Computed values

r²SCAN+rVV10 run on low-cristobalite SiO2(101) (single-silanol coverage: 4.9 nm⁻²), band of the O-C stretch of CH3 bonded to O (the 3rd highest in wavenumber of 3 such; one mode per cell) at the reacting site before the step O-Hf(OMe)3* + H2S → O-Hf(OMe)2(SH)* + MeOH (earlier: Hf(OMe)4 monomer binds at O-H and loses OMe as MeOH), 1.6 nm² cell (remark: such values missed their lab check in r2SCAN+rVV10) finished: harmonic vibrational wavenumber ν̃ = 1066 1/cm, harmonic wavenumber after deuteration (H → D) = 1047 1/cm
HSE06 at r²SCAN's lattice run on bixbyite In2O3 (space group Ia-3), Ge on In's site next to Si on In's site, charge +2, C1 symmetry, local vibrational mode: the highest of 5 found about its light atoms, mainly a stretch of O-Si (remark: its lab check passed, but had no case like this) finished: ω_harm = 835 1/cm
rev-vdW-DF2 run on Si(110) covered with hydrogen except at the reacting site, band of the bend of SiH bonded to three Si (8 modes per cell) beside the reacting site before the step SiCl4(g) → SiCl3* + Cl* (at two bonded surface atoms (bare Si and bare Si)), 1.3 nm² cell finished: mean harmonic wavenumber weighted by IR intensity = 603 1/cm
PBEsol run on amorphous InGaZnO4 surface with 6.9 OH groups per nm², band of the torsion of OH bonded to Ga (mixed with the bend of OH bonded to In and Zr; 2 modes per cell) at the reacting site after the step O-ZrCl3* + H2O → O-ZrCl2(OH)* + HCl (earlier: ZrCl4 binds at O-H and loses Cl as HCl), 1.2 nm² cell (remark: such values missed their lab check in r2SCAN+rVV10; one small patch, and a learned potential made the glass; other bonds also changed, which the equation doesn't show; the product may have lower forms) finished: mean harmonic wavenumber weighted by IR intensity = 551 1/cm
rev-vdW-DF2 run on β-Si3N4(0001) functionalized with NH2 at 6.0/nm² and NH at 6.0/nm², band of the rock of CH3 bonded to Si (the higher in wavenumber of 2 such; 2 modes per cell) at the reacting site after the step N-H* + SiMe2(NMe2)2 → N-SiMe2(NMe2)* + HNMe2, 1.5 nm² cell (remark: such values missed their lab check in r2SCAN+rVV10; the product may have lower forms) finished: mean harmonic wavenumber weighted by IR intensity = 827 1/cm
rev-vdW-DF2 run on hydroxylated (-111) face of monoclinic-phase HfO2 with singly coordinated OH at 2.3 nm⁻² and bridging OH at 2.3 nm⁻², band of the bend of OH bonded to two Hf (the 4th highest in wavenumber of 7 such; one mode per cell) at the reacting site before the step O-H* + O-Hf(OH)3* → (O)2Hf(OH)2* + H2O (earlier: HfCl4 binds at O-H and loses Cl as HCl, then H2O replaces the grafted group's Cl with OH, releasing HCl (three times)), 1.3 nm² cell (remark: such values missed their lab check in r2SCAN+rVV10) finished: harmonic vibrational wavenumber ν̃ = 738 1/cm
rev-vdW-DF2 run on pristine Mo(110), band of the symmetric Mo-O stretch of O bonded to C and two Mo (2 modes per cell) at the reacting site after the step Ru(dmbd)(CO)3 → Ru(dmbd)(CO)2* + CO* (dmbd = 2,3-dimethylbutadiene), 1.1 nm² cell (remark: such values missed their lab check in r2SCAN+rVV10; the product may have lower forms) finished: mean harmonic wavenumber weighted by IR intensity = 355 1/cm
PBEsol run on TiN(111), with a full layer of O in the places of the next N, and H on one O in three, band of the bend of OH bonded to three Ti (mixed with the symmetric Ti-O stretch of O bonded to three Ti; the higher in wavenumber of 2 such; 3 modes per cell), 0.9 nm² cell (remark: such values missed their lab check in r2SCAN+rVV10; an idealized termination) finished: mean harmonic wavenumber weighted by IR intensity = 651 1/cm
PBEsol run on 4H-SiC(0001) with 1 ML of H atop the surface Si atoms, band of the antisymmetric C-H stretch of CH3 bonded to N (the 3rd highest in wavenumber of 3 such; 6 modes per cell) at the reacting site after the step Si-H* + Hf(NMe2)4 → Si-Hf(NMe2)3* + HNMe2, 1.0 nm² cell (remark: the product may have lower forms) finished: mean harmonic wavenumber weighted by IR intensity = 2915 1/cm
RPBE at r²SCAN's lattice run on zincite (OZn), nearest-neighbor Li_i–Ag_Zn pair, charge 0, Cs symmetry, local vibrational mode: the 3rd highest of 6, in a phonon gap (remark: its lab check passed, but had no case like this) finished: ω_harm = 361 1/cm
r²SCAN+rVV10 run on hydroxylated α-Al2O3(0001) surface with 15.3 bridging OH groups per nm², band of the Al-O stretch of OH bonded to two Al (3 modes per cell) at the reacting site after the step O-H* + HfI4 → O-HfI3* + HI, 1.4 nm² cell (remark: such values missed their lab check in r2SCAN+rVV10; the product may have lower forms; less sure, as it couples to atoms that were held) finished: mean harmonic wavenumber weighted by IR intensity = 689 1/cm, harmonic wavenumber after deuteration (H → D) = 661 1/cm
RPBE run on alpha-Ge, nearest-neighbor Sn_Ge–N_Ge pair, at the measured lattice, charge -1, Cs symmetry, local vibrational mode: the highest of 2 (remark: the structure may be metastable in r2SCAN) finished: vibrational wavenumber in the harmonic approximation using a cell with 64 sites and a single k point = 601 1/cm
r²SCAN run on wurtzite GaN (space group P63mc), nearest-neighbor Fe_Ga–B_Ga pair, charge 0, C1 symmetry, local vibrational mode: the 2nd highest of 7 (remark: may lie within the host's longitudinal optical band) finished: ω_harm = 757 1/cm, harmonic wavenumber ν̃ after ¹¹B → ¹⁰B isotope substitution of the defect boron atom = 771 1/cm
r²SCAN+rVV10 run on bare GaAs(110), band of the Ga-N stretch of N bonded to two C and Ga (mixed with the skeletal bend at N bonded to two C and Ga; the higher in wavenumber of 2 such; one mode per cell) at the reacting site after the step SiMe3(NMe2) → SiMe3* + NMe2*, 1.4 nm² cell (remark: the product may have lower forms) finished: harmonic vibrational wavenumber ν̃ = 540 1/cm, harmonic wavenumber after deuteration (H → D) = 483 1/cm
r²SCAN run on zinc-blende ZnS (space group F-43m), Al on Zn's site next to a vacancy of Zn, charge -1, Cs symmetry, local vibrational mode: the 2nd highest of 5 found about its light atoms (remark: the defect has a further local mode, which wasn't calculated) finished: ω_harm = 416 1/cm, vibrational wavenumber in the harmonic approximation using a cell with 64 sites and a single k point = 416 1/cm
RPBE run on 2H-WSe2 (space group P63/mmc), Nb on W's site next to interstitial H, 2H polytype, at the measured lattice, charge 0, C2v symmetry, local vibrational mode: the highest of 4 finished: ω_harm = 1392 1/cm
r²SCAN+rVV10 run on NH2/H-terminated AlN(10-10) (one NH2 on each surface Al, one H on each surface N), loss peak (mostly the antisymmetric N-H stretch of weakly hydrogen-bonded NH2 bonded to Hf) in the infrared difference spectrum (after less before, reacting groups only, field normal to the surface, 20 cm-1 line width) of the step N-H* + N-Hf(NH2)3* → (N)2Hf(NH2)2* + NH3 (earlier: HfCl4 binds at N-H and loses Cl as HCl, then NH3 replaces the grafted group's Cl with NH2, releasing HCl (three times)), 0.9 nm² cell (remark: the product may have lower forms) finished: harmonic vibrational wavenumber ν̃ = 3537 1/cm